Calculated properties

formula	symmetry	system	functional	result
Co12Ti3Ta	Immm, No. 71	at 4.5 GPa	PBEsol+DMFT	max. long-lived d moment (PM state) 0.501 μB; instantaneous d-shell moment (maximum over sites) 1.620 μB; mass enhancement factor 1.772
TaFeGa5	P4/mmm	-	PBEsol+DMFT	max. long-lived d moment (PM state) 0.228 μB; instantaneous d-shell moment (maximum over sites) 1.681 μB; mass enhancement factor 1.160
Ti2YAs3	I4/mmm, No. 139	same cell size and shape as YSc2As3	PBEsol+DMFT	max. long-lived d moment (PM state) 0.389 μB; instantaneous d-shell moment (maximum over sites) 1.635 μB; mass enhancement factor 1.374
Au4RuSc5	P4/mmm, No. 123	-	PBEsol+DMFT	max. long-lived d moment (PM state) 0.052 μB; instantaneous d-shell moment (maximum over sites) 1.437 μB; mass enhancement factor 1.008
HfTa2CrC4	C2/m	-	PBEsol+DMFT	max. long-lived d moment (PM state) 1.938 μB; instantaneous d-shell moment (maximum over sites) 2.555 μB
Co3Fe	Pm-3m, No. 221	same cell size and shape as TiCo3	PBEsol+DMFT	max. long-lived d moment (PM state) 2.021 μB; instantaneous d-shell moment (maximum over sites) 2.491 μB
Fe5Sc	P6/mmm, No. 191	[1-100], [11-20] shear strain component = +3%	PBEsol+DMFT	max. long-lived d moment (PM state) 1.584 μB; instantaneous d-shell moment (maximum over sites) 2.260 μB; mass enhancement factor 3.612
LiIrNiGa	F-43m	-	PBEsol+DMFT	max. long-lived d moment (PM state) 0.088 μB; instantaneous d-shell moment (maximum over sites) 0.991 μB; mass enhancement factor 1.260